Computed values

compound, system, method, remark, result
a-In–Ga–Zn–O with cation ratio In:Ga:Zn = 2:1:3, "Zn atom (bonded to 5 O; 3.17 Å from the defect) at two interstitial H from a split H2 (charge 0; as one H on metal and a hydroxyl; the metals nearest to either H are Zn at 1.7 Å, Zn at 1.8 Å, Zn at 2.2 Å, In at 2.6 Å and In at 2.8 Å)", LAK on r2SCAN geometries, such values missed their lab check; a learned potential made the glass, ⁶⁷Zn quadrupolar coupling constant C_Q -21.4 MHz
amorphous gallium-zinc oxide (1:5 Ga:Zn), "O atom (bonded to 1 Ga and 3 Zn; 2.65 Å from the defect) at an O vacancy holding one H (charge +1; as H on metal; the missing O was bonded to 2 Ga and 1 Zn; nearest metals Ga at 1.9 Å, Ga at 2.0 Å, Zn at 2.6 Å, Zn at 3.0 Å and Zn at 3.4 Å)", HSE06 on r2SCAN geometries, such values missed their lab check; a learned potential made the glass, C_Q (e²qQ/h) of ¹⁷O -1.55 MHz